Calculations on the reaction NH3(g) + CH3* → NH2* + CH4(g) (exchange with a surface group; the molecule's H atom bonds to the surface group's C atom, and the rest of the molecule stays on the surface) at a surface Ga atom on otherwise bare GaN(10-10) surface with one Si in the nearest same-type top site not bonded to the site (neighbouring N site occupied by H, cell area 1.32 nm²) with rev-vdW-DF2//r²SCAN+rVV10 (remark: not checked against measurements; a barrierless path may exist; its electronic state is in doubt) yield an activation energy with respect to the adsorbed reactant of 1.05 eV, an ETS relative to separated reactants of -0.81 eV and an activation energy of the reverse reaction starting from the adsorbed products of 0.46 eV.